Task: estimate the r2SCAN+rVV10 result for polar o-Hf₀.₅Zr₀.₅O₂ with 6.25% of the cations replaced by Gd and 1.56% of the O sites left vacant as compensation ((111) thin film under +2% biaxial strain, one quasirandom Hf₁₅Zr₁₅Gd₂O₆₃ supercell).
Answer: average Born effective charge of Gd 4.02 e, average Born effective charge of Hf 5.22 e, average Born effective charge of Zr 5.29 e and average Born effective charge of O -2.63 e

Q: What does r2SCAN+rVV10 give for Gd-doped monoclinic ZrO₂ (P21/c) with Gd on 12.5% of cation sites and charge-compensating vacancies on 3.12% of O sites (Zr₂₈Gd₄O₆₂ SQS supercell, one configuration, matched to the polar phase's (111) plane at +2% biaxial strain, own lowest-energy orientation)?
A: The average Born effective charge of Gd is 4.03 e, the average Born effective charge of Zr is 5.25 e and the average Born effective charge of O is -2.63 e.